Within r2SCAN, Si_Mo at the coincidence interface of tetragonal MoSi2(110) with elemental Ti(0001) (substituting on the most compressed Mo site, one antisite atom per 0.71 nm², matched at 4:9 surface cells, rotated by 0.1°, Ti strained by 2.8% and 2.5%) (remark: not checked against measurements; an idealized interface, with no sites tried inside the Ti) is found to have an energy change on moving the solute from a substitutional site in bulk MoSi2 to the segregation site of -0.99 eV.
Within r2SCAN, W on Si sites at the (211) twin boundary in C11b MoSi2 (one solute per 0.85 nm² of boundary area) (remark: not checked against measurements) is found to have an energy change on moving the solute from a substitutional site in bulk MoSi2 to the most stable segregation site of -2.92 eV.